Simulation summary

Within r²SCAN, ZnPt<sub>2</sub>Nb (space group No. 123) (remark: metallic, and in good metals electrons carry most of the heat) is found to have a bulk over shear modulus of 2.21, a longitudinal sound speed of 4.82 km/s, a transverse sound speed of 2.56 km/s, a mean sound speed of 2.86 km/s, a Debye temperature of 344 K and a minimum lattice thermal conductivity of 0.90 W/(m K).